Simulation summary

1T-silicon ditelluride by r²SCAN => DOS near E_F (about ±0.4 eV) 0.373 states/eV per atom
UCu2As2 (space group P-3m1), Sn substituting for As, 1 in 18 by r²SCAN => DOS near E_F (about ±0.4 eV) 0.593 states/eV per atom, spin polarization P close to the Fermi level 59.26 %, total spin magnetic moment of the cell 18.75 Bohr magnetons, largest single-site spin moment (m_max) 2.164 Bohr magnetons
Ga2V2Nb (space group P4/mbm, #127) by HISS => DOS near E_F (about ±0.4 eV) 0.381 states/eV per atom
NiMn5S8 (space group I-4m2, #119), zinc replacing manganese (4-fold site), sublattice concentration 1/10 by HSE06 => DOS near E_F (about ±0.4 eV) 0.263 states/eV per atom, spin polarization P close to the Fermi level 98.12 %, total spin magnetic moment of the cell 23 Bohr magnetons, largest single-site spin moment (m_max) 3.921 Bohr magnetons
Cu4Y3Si4 (space group C2/m, #12) by PBEsol => DOS near E_F (about ±0.4 eV) 0.249 states/eV per atom
Mo3TaSe7Te (space group P3m1, #156), bromine replacing tellurium, sublattice concentration 1/4 by LDA (remark: doubtful: the cells may differ in a second way, such as a distortion that only some of them made, so their differences needn't come from the stated change) => DOS near E_F (about ±0.4 eV) 0.268 states/eV per atom
Nb4GeSe8 (space group P-1, #2), neutral antisite germanium on the niobium sublattice (site 1 of 2), 26-site supercell by r²SCAN => DOS near E_F (about ±0.4 eV) 0.394 states/eV per atom
V3TaTe8 (space group P-6m2, #187), selenium replacing tellurium (site 4 of 4), sublattice concentration 1/24 by r2SCAN+D3(BJ) => DOS near E_F (about ±0.4 eV) 0.427 states/eV per atom, spin polarization P close to the Fermi level 33.82 %, total spin magnetic moment of the cell 11.62 Bohr magnetons, largest single-site spin moment (m_max) 1.359 Bohr magnetons
Y2Au3Ga4Al (space group C222) by r²SCAN => DOS near E_F (about ±0.4 eV) 0.335 states/eV per atom
Cu5Ni (space group Amm2, #38), neutral copper-site vacancy (site 1 of 5), 36-site supercell by PBEsol => DOS near E_F (about ±0.4 eV) 0.557 states/eV per atom
Hf5N2 (space group P-1), Ti substituting for Hf (site 3 of 3), 1 in 20 by r²SCAN => DOS near E_F (about ±0.4 eV) 0.524 states/eV per atom
B11 AgTi (space group P4/nmm, #129) by HSE12s => DOS near E_F (about ±0.4 eV) 0.337 states/eV per atom
Ir4La2Ge3Si (space group C222, #21) by SOGGA11 => DOS near E_F (about ±0.4 eV) 0.531 states/eV per atom
TaWS3Se (space group P1), Bi substituting for Ta (next to 6 S), 1 in 4 by LDA => DOS near E_F (about ±0.4 eV) 0.393 states/eV per atom
fluorite-type purple plague by LDA => DOS near E_F (about ±0.4 eV) 0.295 states/eV per atom
Cu3Au-type Ir3Hf by sX-LDA => DOS near E_F (about ±0.4 eV) 0.553 states/eV per atom
Sc2SiTe (space group R-3m, #166) by r²SCAN => DOS near E_F (about ±0.4 eV) 0.189 states/eV per atom
FeIrB (space group Fdd2), neutral C interstitial, 24-atom cell by r²SCAN => DOS near E_F (about ±0.4 eV) 0.458 states/eV per atom, spin polarization P close to the Fermi level -42.31 %, total spin magnetic moment of the cell 21.14 Bohr magnetons, largest single-site spin moment (m_max) 2.931 Bohr magnetons
InGa5N5Sb (space group P3m1) by HSE06 => DOS near E_F (about ±0.4 eV) 0.075 states/eV per atom
NiFe7 (space group P4/mmm, #123) by vdW-DF2 => DOS near E_F (about ±0.4 eV) 1.041 states/eV per atom, spin polarization P close to the Fermi level -20.76 %, largest single-site spin moment (m_max) 2.573 Bohr magnetons
BaCa3Al8 (space group R3m), neutral Al vacancy (site 3 of 4), 48-atom cell by mBEEF => DOS near E_F (about ±0.4 eV) 0.473 states/eV per atom
Ba2YPd3Sb4 (space group C222), Pb substituting for Sb (site 2 of 3), 1 in 12 by r²SCAN => DOS near E_F (about ±0.4 eV) 0.382 states/eV per atom
GaAu2CaGe (space group P4/nmm, #129) by PBEsol => DOS near E_F (about ±0.4 eV) 0.409 states/eV per atom
NiPdCo2 (space group I-4m2, #119) by r²SCAN => DOS near E_F (about ±0.4 eV) 0.814 states/eV per atom, spin polarization P close to the Fermi level -68.76 %, largest single-site spin moment (m_max) 2.085 Bohr magnetons